Computed values

At the r²SCAN+rVV10 level, a free-standing 2D crystal of ordered In0.75Ga0.25Te in Pm, monoclinic (thickness of 2 layers) (remark: doubtful) shows an ionization potential of 5.3 eV.
At the DFT (PBEsol) level, the (010) surface of Li2TiO3 in C2/c (12.8 Å film) shows an ionization potential of 6.4 eV.
According to HSE06 hybrid DFT, the (110) face of zincblende GaSb (13.0 Å thick film) has an ionization potential of 4.9 eV. When it is measured, the ionisation energy is 4.76 eV (single crystal, (110) face, photoelectric threshold).
At the r2SCAN meta-GGA level, the (001) face of scheelite-type MoO4Sr in I4_1/a, tetragonal (12.2 Å thick film) shows an ionization potential of 7.4 eV.
According to DFT (PBEsol), the (10-10) face of wurtzite AsIn in P6_3mc, hexagonal (14.9 Å thick film) has an ionization potential of 4.9 eV. Measurements on AsIn (F-43m) find an ionisation energy of 5.42 eV.
According to DFT (PBE), the (100) surface of SrSbBr in Fdd2 (4.9 Å film) (remark: doubtful: the cells may differ in a second way, such as a distortion that only some of them made, so their differences needn't come from the stated change) has an ionization potential of 4.1 eV.
According to r2SCAN meta-GGA, the (101) face of Bi2O2Se in I4/mmm, tetragonal (3.7 Å thick film) has an ionization potential of 5.2 eV. In experiments on Bi2O2Se (I4/mmm), the ionisation energy is 5.1 eV (n-type, valence band level).
At the DFT (PBEsol) level, the (100) face of θ-Al2O3 (11.5 Å thick film) shows an ionization potential of 7.0 eV.